formula, space group, theory, remark, formation enthalpy [eV atom⁻¹], experiment
K₂O₅P₂S, Imm2, SevenNet-l3i5 (machine-learned potential), -, -1.88, -
barium hafnium tin oxide (Ba₃HfSn₂O₉), P3̄m1, DFT (LDA), doubtful: it includes the strain energy of another functional's geometry, -2.97, -
Ga2AlPAs2, P3m1, PET-OMat-S (machine-learned potential), -, -0.42, -
KAgNaIrH6, F-43m, r2SCAN+D3(BJ), -, -0.23, -
yttrium nickel boride (YNiB₂), Amm2, DFT-r2SCAN, -, -0.40, -
Ir₂CoCuAl₄ intermetallic, C222, DFT-HSE06, -, -0.79, -
O₂Te, Ima2, DFT-PBEsol, -, -1.02, O2Te (P41212): formation enthalpy = -321.7 kJ/mol (298 K)
AlCa₂GeP, P2₁/m, DFT-r2SCAN, -, -0.90, -
vanadium molybdenum aluminum carbide (VMo₂AlC₂), P6₃/mmc, SevenNet-0 (machine-learned potential), -, -0.35, -
Al₄As₄BSb, Imm2, PET-MAD-S 1.6+D3(BJ) (machine-learned potential), -, -0.26, -
Y2HfO3, I4/mmm, DFT-r2SCAN, -, -2.69, -
SrTiSi2O7, Cmcm, vdW-DF-cx, doubtful: it includes the strain energy of another functional's geometry, -3.13, -